DFT-r2SCAN gives gadolinium indium oxide (Gd$_3$InO$_6$) in Cmc2$_1$, #36 (at 300 K) a cutoff frequency for 50% of the phonon heat transport in 100 nm grains of 59 cm^-1 and a cutoff frequency for 90% of the phonon heat transport in 100 nm grains of 194 cm^-1.

DFT-r2SCAN gives MnBaSi$_2$S$_6$ in C2/c, #15 (at 300 K) an a-axis κ$_{ph}$ within one 100 nm crystallite of 0.97 W m⁻¹ K⁻¹, a lattice contribution to the thermal conductivity along b within one grain of size 100 nm of 0.78 W m⁻¹ K⁻¹ and a lattice thermal conductivity along the c axis within a single 100 nm grain of 1.5 W m⁻¹ K⁻¹.